Computed values

LaUTiO6 (space group P-31c)
functional: HSE06
calculated smallest direct band-gap energy Eg,dir: 3.34 eV

CaYbNBr (space group R3m)
functional: r2SCAN
N quadrupolar coupling magnitude: 0.438 MHz
highest NQR transition frequency for N: 0.329 MHz
EFG Vzz (Br): 10.4 ×10²¹ V/m²
ηQ(Br): 0.00
Br quadrupolar coupling magnitude: 77.6 MHz
highest NQR transition frequency for Br: 38.8 MHz

C2H6Ag2N12 (space group C2/c)
functional: r2SCAN+rVV10
mh* (20° from c): 1.3 mₑ
effective mass of holes at 20° to the bc-plane normal: 2.1 mₑ
hole effective mass along b: 3.1 mₑ

Sc2RhIrIn4 (space group Amm2)
functional: r2SCAN
calculated band gap: 0.0 eV

yttrium borate (YBO3) (space group Cmcm)
functional: r2SCAN
average atomic basin volume of yttrium from Bader analysis: 12.6 Å^3
average atomic basin volume of boron from Bader analysis: 1.7 Å^3
average atomic basin volume of oxygen from Bader analysis: 15.7 Å^3

CuS2F (space group C2221)
functional: r2SCAN+rVV10
wavelength of the reflectance dip: 670 nm
reflectance at the dip minimum: 48 %

WO(PO4) (space group P212121)
functional: r2SCAN+U
effective density of states in the valence band at 300 K: 2.4e+20 cm⁻³
ΔE to next VB (same spin): 0.00 eV
magnitude of the VBM offset between spin channels: 2.04 eV

Rb3Np2PuSe6 (space group C2/m)
functional: r2SCAN+rVV10
calculated smallest direct band-gap energy Eg,dir: 0.65 eV